First-principles data

NaMgRhH6 (F-43m) / DFT-PBEsol / effective mass of electrons: 0.48 mₑ